Simulation summary

α-cristobalite SiO2(101) surface with 4.9 single silanol groups/nm², reaction Ge-O-H* + GaMe3 → Ge-O-GaMe2* + CH4 (next cycle's ligand exchange; following O-H* + GeCl4 → O-GeCl3* + HCl and then O-GeCl3* + H2O → O-GeCl2(OH)* + HCl and then O-GeCl2(OH)* + H2O → O-GeCl(OH)2* + HCl and then O-GeCl(OH)2* + H2O → O-Ge(OH)3* + HCl; the grafted Ge is bonded to one O of the surface), lateral cell size 1.63 nm²; HSE06-D3(BJ)//r2SCAN+rVV10 with a ωB97M-V cluster correction (remark: not checked against measurements); E_ads before reaction (negative = bound): -0.88 eV; ΔE_rxn (separated reactants → separated products): -1.36 eV; ΔE (separated reactants → adsorbed products, before desorption): -1.60 eV; desorption energy of the gaseous byproduct: 0.24 eV